First-principles data

Q: What does r²SCAN+rVV10 give for lithium gallium iodide (LiGaI₃) [P2₁/m]?
A: The bulk modulus is 15 GPa.

Q: What does r2SCAN give for HfTiMoAl [P4mm]?
A: The bulk modulus is 139 GPa.

Q: What does r2SCAN give for Ni3Ir [Pmmn]?
A: The bulk modulus is 246 GPa.

Q: What does r2SCAN give for MgRh2Zn3Si2 [P3m1]?
A: The bulk modulus is 135 GPa.

Q: What does r2SCAN give for D023-ZrGa₃ [I4/mmm]?
A: The bulk modulus is 107 GPa.

Q: What does r²SCAN+rVV10 give for PaOBr₃ [C2/m]?
A: The bulk modulus is 20 GPa.

Task: estimate the r2SCAN result for calcium niobium nitride (Ca₃NbN₃) [Cmcm].
Answer: bulk modulus 86 GPa

Q: What does r2SCAN give for SrMgSi₂P₄ [I4̄]?
A: The bulk modulus is 61 GPa.